At the PBEsol level, vacancy-ordered double perovskite TiCs₂Cl₆ (biaxial ε_∥ = +1.6%, (001) plane) shows an energy relative to the unstrained cell of 0.541 meV/atom and a mean in-plane stress, positive in tension of 0.267 GPa.
According to PBE+D3(BJ), cubic SrCl₂ (biaxial ε_∥ = +2%, (001) plane) has an energy relative to the unstrained cell of 5.415 meV/atom and a mean in-plane stress, positive in tension of 1.514 GPa.
According to PBE+D3(BJ), CdZnSe2 [P-4m2] (-3% uniaxial strain along [001]) has an energy relative to the unstrained cell of 2.349 meV/atom and a uniaxial stress, positive in tension of -0.920 GPa.
At the PBEsol level, alpha-quartz SiO2 [P3121] (-1% biaxial strain in the (0001) plane) shows an energy relative to the unstrained cell of 0.995 meV/atom and a mean in-plane stress, positive in tension of -0.833 GPa.
At the vdW-DF-C09 level, NaPF₆ [#225] (biaxial ε_∥ = +3%, (001) plane) shows an energy relative to the unstrained cell of 6.627 meV/atom and a mean in-plane stress, positive in tension of 2.221 GPa.
According to PBE, B₂NP [#156] (biaxial ε_∥ = -0.75%, (0001) plane) has an energy relative to the unstrained cell of 1.951 meV/atom and a mean in-plane stress, positive in tension of -4.123 GPa.
According to PET-OMat-S (machine-learned potential), AlGaN₂ [#123] (-1.5% [110] uniaxial strain) has an energy relative to the unstrained cell of 1.643 meV/atom and a uniaxial stress, positive in tension of -3.944 GPa.
At the PET-OMAD-S+D3(BJ) (machine-learned potential) level, Be2C [Fm-3m] (+0.8% uniaxial strain along [111]) shows an energy relative to the unstrained cell of 0.591 meV/atom and a uniaxial stress, positive in tension of 3.602 GPa.
According to PET-OMat-S (machine-learned potential), AlScN₂ [#115] (biaxial ε_∥ = +0.75%, (100) plane) has an energy relative to the unstrained cell of 1.422 meV/atom and a mean in-plane stress, positive in tension of 2.383 GPa.
According to PET-OMAD-S (machine-learned potential), Cd₂CaP₂ [#164] (biaxial ε_∥ = +1.2%, (0001) plane) has an energy relative to the unstrained cell of 2.613 meV/atom and a mean in-plane stress, positive in tension of 1.577 GPa.
At the SevenNet-l3i5+D3(BJ) (machine-learned potential) level, GaInN₂ [#115] (+2% biaxial (110) strain at constant perpendicular cell length) shows an energy relative to the unstrained cell of 10.78 meV/atom and a mean in-plane stress, positive in tension of 6.133 GPa.
According to SevenNet-0 (machine-learned potential), ceria (CeO₂) (-2% [111] uniaxial strain) has an energy relative to the unstrained cell of 2.113 meV/atom and a uniaxial stress, positive in tension of -2.506 GPa.
According to LDA, 2H-SiC (+2.4% [0001] uniaxial strain) has an energy relative to the unstrained cell of 9.987 meV/atom and a uniaxial stress, positive in tension of 13.05 GPa.
According to GFN1-xTB (tight binding), SnSi₃ [#42] (biaxial ε_∥ = +0.5%, (001) plane) has an energy relative to the unstrained cell of 0.417 meV/atom and a mean in-plane stress, positive in tension of 0.540 GPa.
According to PBE+U, PtCoO2 [R-3m] (+3% biaxial strain in the (0001) plane) has an energy relative to the unstrained cell of 21.91 meV/atom and a mean in-plane stress, positive in tension of 10.95 GPa.
At the PET-OMAD-S (machine-learned potential) level, MoP [P-6m2] (-0.5% uniaxial strain along [11-20]) shows an energy relative to the unstrained cell of 0.204 meV/atom and a uniaxial stress, positive in tension of -1.006 GPa.